Computed values

* 3C-carborundum, Ca-on-Si substitution (CaSi), q = -1, 1 unpaired spin, defect density 1e20 cm⁻³, without phonon-carrier scattering: HSE06 (partly with r2SCAN force constants) + T-matrix and Boltzmann transport (remark: the same calculation in r2SCAN missed its lab check on dopants that give free carriers; the defect's scattering is probably a little low; leaves out scattering by the defect's spin or reorientation; from a small supercell, whose images affect the defect strongly) mean phonon scattering rate at 2 THz due solely to defect-induced IFC changes 0.52 ns⁻¹, mean phonon scattering rate at 3 THz due solely to defect-induced IFC changes 3.4 ns⁻¹, mean phonon scattering rate at 4 THz due solely to defect-induced IFC changes 22 ns⁻¹, mean phonon scattering rate at 6 THz due solely to defect-induced IFC changes 270 ns⁻¹, mean phonon scattering rate at 8 THz due solely to defect-induced IFC changes 140 ns⁻¹, mean phonon scattering rate at 12 THz due solely to defect-induced IFC changes 65 ns⁻¹